DFT results

Q: What does DFT (r2SCAN) give for CoGeIrTi (I4̄m2)?
A: The heat of formation is -0.54 eV atom⁻¹.